crystal & symmetry & functional & near-Fermi-level density of states (DOS, window half-width ≈ 0.4 eV) [states/eV per atom] & spin polarization P close to the Fermi level [%] & largest local magnetic moment (spin contribution) [Bohr magnetons] \\
\hline
orthorhombic Co2 Fe3 Zr1 & Imm2, orthorhombic & MS1 & 0.698 & -46.47 & 2.943 \\